At the HSE06 hybrid DFT level, Sr3Hf3Sb2P4 (P-1) (remark: without LO-TO splitting) shows a highest-frequency Γ mode without LO–TO splitting of 319 cm^-1. At the r2SCAN meta-GGA level, YPd2Al (P63/mmc) (remark: without LO-TO splitting) shows a highest-frequency Γ mode without LO–TO splitting of 286 cm^-1. According to PET-MAD-S 1.6 (machine-learned potential), Fr4Na4Te3Se (I4mm) (+3% [110] uniaxial strain, lateral dimensions fixed) (remark: without LO-TO splitting) has a highest-frequency Γ mode without LO–TO splitting of 181 cm^-1. According to HSE06 hybrid DFT, Au5Ni (P4/mmm) (remark: without LO-TO splitting) has a highest-frequency Γ mode without LO–TO splitting of 211 cm^-1. At the DFT (PBEsol) level, SrAgZnAl2 (Imm2) (remark: without LO-TO splitting) shows a highest-frequency Γ mode without LO–TO splitting of 309 cm^-1. According to PET-MAD-S 1.6 (machine-learned potential), BaZn2InSn (I-4m2) (remark: without LO-TO splitting) has a highest-frequency Γ mode without LO–TO splitting of 177 cm^-1. At the r2SCAN+D3(BJ)-ATM level, KRbH2F4 (I422) (remark: without LO-TO splitting) shows a highest-frequency Γ mode without LO–TO splitting of 1377 cm^-1. At the r2SCAN+D3(BJ)-ATM level, CsIrTe2 (R-3m) (remark: without LO-TO splitting) shows a highest-frequency Γ mode without LO–TO splitting of 175 cm^-1. According to PET-OMAD-S (machine-learned potential), RuRhGa2 (P4/mmm) (remark: without LO-TO splitting) has a highest-frequency Γ mode without LO–TO splitting of 256 cm^-1. According to DFT (PBEsol), LaPt2PdSi2 (P-3m1) (remark: without LO-TO splitting) has a highest-frequency Γ mode without LO–TO splitting of 326 cm^-1. According to N12, CdSiP2 (I-42d) (+1.5% uniaxial strain along [100], other dimensions held) (remark: without LO-TO splitting) has a highest-frequency Γ mode without LO–TO splitting of 479 cm^-1. According to r2SCAN+rVV10, ZrMoSe3Te (P3m1) (sheared by +1.5% between the [1-100] and [0001] axes) (remark: without LO-TO splitting) has a highest-frequency Γ mode without LO–TO splitting of 298 cm^-1. At the DFT (PBEsol) level, Pb3Zn2SeTe4 (R3m) (remark: without LO-TO splitting) shows a highest-frequency Γ mode without LO–TO splitting of 141 cm^-1. According to MACE-MPA-0 (machine-learned potential), ZrVRu2 (P4/mmm) (remark: without LO-TO splitting) has a highest-frequency Γ mode without LO–TO splitting of 224 cm^-1. At the PET-MAD-S 1.6 (machine-learned potential) level, Y6Mg2AlIn3 (I4mm) (keeping the Y6Zn2AlIn3 lattice) (remark: without LO-TO splitting) shows a highest-frequency Γ mode without LO–TO splitting of 243 cm^-1. According to DFT (PBEsol), Mg3HgS4 (P-43m) (at 4 GPa) (remark: without LO-TO splitting) has a highest-frequency Γ mode without LO–TO splitting of 384 cm^-1. According to r2SCAN meta-GGA, Al3B2P3As2 (R3m) ((0001) biaxial strain, ε = +1.5%) (remark: without LO-TO splitting) has a highest-frequency Γ mode without LO–TO splitting of 743 cm^-1. At the DFT-LDA level, WHfS4 (P-6m2) (remark: without LO-TO splitting) shows a highest-frequency Γ mode without LO–TO splitting of 416 cm^-1. According to PET-OMAD-S (machine-learned potential), Ba2MgSeO6 (Fm-3m) (remark: without LO-TO splitting) has a highest-frequency Γ mode without LO–TO splitting of 671 cm^-1. At the HSE06 hybrid DFT level, LaGaSe2 (P21) ((001) biaxial strain, ε = +1%) (remark: without LO-TO splitting) shows a highest-frequency Γ mode without LO–TO splitting of 227 cm^-1. According to DFT (PBEsol), CsKBrI (R3m) (remark: without LO-TO splitting) has a highest-frequency Γ mode without LO–TO splitting of 111 cm^-1. According to DFT (PBEsol), Hg3TeS2 (C2) (remark: without LO-TO splitting) has a highest-frequency Γ mode without LO–TO splitting of 322 cm^-1. At the PET-MAD-S 1.6 (machine-learned potential) level, Sn2CSi (C2) (remark: without LO-TO splitting) shows a highest-frequency Γ mode without LO–TO splitting of 1060 cm^-1. At the SevenNet-0 (machine-learned potential) level, Sr2CuO3 (Immm) ((001) biaxial strain, ε = -1.2%) (remark: without LO-TO splitting) shows a highest-frequency Γ mode without LO–TO splitting of 505 cm^-1.